## Sc4Y2Te9 (P-3c1)
HSE06 results
calculated band gap: 1.30 eV

## CoMn2B2 (Cmmm)
r²SCAN results
calculated band gap: 0.00 eV

## L12 Rh3V
r²SCAN results
calculated band gap: 0.00 eV

## KRb2As2Cl9 (P321)
HSE06 results
calculated band gap: 3.12 eV